First-principles data

DFT-HSE06 gives Zr3Fe2Ir [P4/mmm] (remark: doubtful: the cell isn't fully relaxed) a density of states N(E) averaged over approximately EF ± 0.4 eV of 0.515 states/eV per atom, a spin polarisation near the Fermi level of -7.94 % and a highest spin magnetic moment among all atomic sites of 2.743 μ_B. DFT-r2SCAN predicts that a sheet of W2SeTe3 [P2/m] (4 layers) has a CBM effective mass of 0.49 m0. SOGGA predicts that Cu7Al [R-3m] has a density of states N(E) averaged over approximately EF ± 0.2 eV of 0.310 states/eV per atom. DFT-PBEsol gives zirconium digermanide (ZrGe2) [P21/m] a bulk elastic modulus of 120 GPa. AM05 gives TlTaSe3 [Pnma] (remark: doubtful: it includes the strain energy of another functional's geometry) a formation energy from the elements of -0.63 eV atom⁻¹. DFT (LDA) gives Va(I)^{0} (site 1 of 2) in CsAuI4O12 [C2] (36-atom cell) a total spin moment per cell of 1 μ_B and a highest spin magnetic moment among all atomic sites of 0.620 μ_B. DFT (LDA) predicts that Ni(Ti)^{0} in TiNiCu4Al2 [Pmmm] (32-atom cell, from the pure elements) (remark: doubtful: it includes the strain energy of another functional's geometry) has a formation energy of 0.38 eV. DFT-r2SCAN predicts that a neutral Sn vacancy in BaMn2Sn2 [I4/mmm] (25-atom cell, from the pure elements) (remark: doubtful: it includes the strain energy of another functional's geometry) has a formation energy of 2.65 eV. SG4 gives Cl(Se) (6-fold site) in Sb2SeTe2 [P-1] (1 in 6) a calculated occupied-unoccupied gap of 0.000 eV. DFT-r2SCAN predicts that Hf3Co7Ni2 [C2/m] has a density of states N(E) averaged over approximately EF ± 0.4 eV of 0.804 states/eV per atom, a spin polarisation near the Fermi level of -40.85 % and a highest spin magnetic moment among all atomic sites of 1.539 μ_B. DFT-r2SCAN predicts that Va(Rh)^{0} (site 2 of 3) in V3Rh5 [Amm2] (32-atom cell) has an average outward displacement of the defect's nearest neighbors of -0.040 angstrom and a maximum host-atom displacement of 0.099 angstrom. WC predicts that the (110) surface of MnRhSb [F-43m] (10.6 Å film) has a WF of 4.44 eV. DFT-HSE06 predicts that a neutral Sr vacancy in SrNiGe2 [R-3m] (32-atom cell) has a density of states N(E) averaged over approximately EF ± 0.4 eV of 0.264 states/eV per atom. DFT-PBEsol predicts that H(i)^{0} in TaNbC2 [P-1] (32-atom cell) has a density of states N(E) averaged over approximately EF ± 0.4 eV of 0.315 states/eV per atom. HSEsol predicts that the (1 1 0) surface plane of Fe2Pt3Ni [P4/mmm] (7.6 Å film) (remark: doubtful: the run may have ended in a false, metastable or unconverged electronic or spin state) has a density of states N(E) averaged over approximately EF ± 0.2 eV of 0.330 states/eV per atom, a spin polarisation near the Fermi level of -29.05 % and a highest spin magnetic moment among all atomic sites of 3.624 μ_B. DFT (LDA) gives the (1 0 0) surface plane of Sc2Si3 [Fdd2] (6.7 Å film) (remark: doubtful: it includes the strain energy of another functional's geometry) a surface energy γ of 1.40 J/m2. MS-PBEl gives the (100) surface of Ca2Pd3Sb2 [C2/m] (14.9 Å film) a density of states N(E) averaged over approximately EF ± 0.2 eV of 0.469 states/eV per atom. PET-OMat-S (machine-learned potential) gives Ga(Hf)^{0} in HfZnGa6 [P4/mmm] (32-atom cell, from the pure elements) a formation energy of 1.64 eV. DFT-r2SCAN gives a (11-20) film of Mn2ZnC (about 8 Å thick (on the ordered crystal's own axes), with Fe for the outermost Mn) a net magnetic moment μ of 1.10 μ_B/atom. DFT-HSE06 predicts that In(Ge) (6-fold site) in SrGe2O5 [C2/c] (1 in 8) has a calculated largest energy gap near the Fermi level of 3.383 eV, a calculated occupied-unoccupied gap of 0.232 eV, a total spin moment per cell of 1 μ_B and a highest spin magnetic moment among all atomic sites of 0.323 μ_B. SevenNet-l3i5 (machine-learned potential) predicts that Pt4Ni5 [C2/m] has a formation energy from the elements of -0.08 eV atom⁻¹. GAM gives Va(Sc)^{0} (14-fold site) in Sc3Rh7P4 [C2/m] (28-atom cell) a density of states N(E) averaged over approximately EF ± 0.4 eV of 0.543 states/eV per atom. DFT-HSE06 predicts that Va(Al)^{0} in V2AlN [R-3m] (28-atom cell, from the pure elements) (remark: doubtful: it includes the strain energy of another functional's geometry) has a formation energy of 2.68 eV. PET-MAD-S 1.6+D3(BJ) (machine-learned potential) gives CdHg2SSe2 [Cmc21] a Voigt–Reuss–Hill shear modulus of 12.77 GPa, an E_VRH of 35.44 GPa, a VRH Poisson's ratio of 0.387, a polycrystalline P-wave velocity of 3.146 km s⁻¹, a polycrystalline transverse sound velocity of 1.349 km s⁻¹ and a θD from the mean sound velocity of 149.9 K.